{"compound": "Si(110) surface with each topmost Si atom bonded to one H atom", "system": "etch step (*Si)(*SiH)2Si• + SF6(g) → (*Si)(*SiH)2SiF + SF5(g) (the dangling bond taking F from SF6), 1.25 nm² surface cell", "method": "r2SCAN+rVV10", "remark": "this method missed its lab check on barriers; semilocal DFT tends to lower or remove radicals' barriers", "activation barrier (from the adsorbed state) [eV]": 0.31, "transition-state energy (relative to the separated reactants) [eV]": 0.13, "reverse barrier (from the adsorbed products) [eV]": 1.93, "overall barrier (largest rise from any state to a later one, desorption included) [eV]": 0.31}
{"compound": "bilayer of SnSSe (S-Sn-Se from the bottom) on HfSe2 in AbC BaC stacking", "system": "bottom-up stacking notation, uppercase anions, strained into a commensurate 1×1 cell", "method": "optB86b-vdW", "remark": "not checked against measurements", "valence band maximum relative to the vacuum above [eV]": -5.464, "conduction band minimum relative to the vacuum above [eV]": -5.254}